DFT results

* rhombohedral Sn3Si4Ge7 (space group R3), As_Ge (site 2 of 3), 1 in 14: r2SCAN+SOC (remark: doubtful: the k-mesh, or the interpolation on it, may be too coarse) ΔE_sub 0.5 eV
* BaAu4In6 (space group P-6m2), neutral Au vacancy (8-fold site), 33-atom cell: r2SCAN meta-GGA avg. 1NN radial relaxation around the defect (+ outward, − inward) -0.055 Å, maximum atomic displacement in the host lattice 0.098 Å
* stannite Cu2HgGeTe4(100) surface (space group I-42m), 6.1 Å film: DFT-LDA calculated bandgap 0.4 eV
* ε-InSe, 2D slab, 3 layers: r2SCAN+D3(BJ) electron effective mass 0.16 m_0
* triclinic Zr2Ti4MoN7 (space group P-1), neutral Va_Ti (site 2 of 2), 42-atom cell, from the pure elements: HSE06 hybrid DFT (remark: doubtful: it includes the strain energy of another functional's geometry) ΔEf 2.4 eV
* In3SeF7, Cl_F (site 1 of 3) in a sheet, 1 in 21: r2SCAN+rVV10 (remark: doubtful) ionization potential (IP) 7.9 eV
* monoclinic ZrMoSe4 (space group Cm): r2SCAN+D3(BJ) average interlayer spacing 6.422 Å
* Mg2Rh (space group Cmcm), (001) surface, 13.4 Å film: HSE06 hybrid DFT calculated bandgap 0.0 eV
* tetragonal CaPd12Sn3 (space group P4/mmm), Pb_Sn (site 2 of 2), 1 in 6: DFT-LDA (remark: doubtful: it includes the strain energy of another functional's geometry) ΔE_sub 1.0 eV
* Nb14PtSn (space group Cmmm): PET-OMAD-S (machine-learned potential) bulk modulus B0 160 GPa
* Sc2Zr2O7 (space group C2/m): r2SCAN meta-GGA average volume per atom 15 Å3/atom
* monoclinic AgCu4 (space group C2/m): r2SCAN+D3(BJ)-ATM average volume per atom 13 Å3/atom
* tetragonal NbCo2Al3(110) surface (space group P4/mmm), 6.0 Å film: HSE06 hybrid DFT calculated bandgap 0.0 eV
* monoclinic Mg4Ni3Cu (space group C2/m): r2SCAN meta-GGA a 7.463 Å, unit-cell parameter b 4.291 Å, lattice parameter c 7.466 Å, ρ_calc 4.974 g/cm3, average nearest-neighbor distance 2.609 Å, mean Ni–neighbor distance (8 nearest neighbors) 2.629 Å
* hexagonal NbPtCu (space group P-6m2): r2SCAN+SOC near-Fermi-level density of states (DOS, window half-width ≈ 0.4 eV) 0.596 states/eV per atom
* orthorhombic Ta3VPt4 (space group Fmm2): DFT (PBEsol) formation energy from the elements -0.6 eV atom⁻¹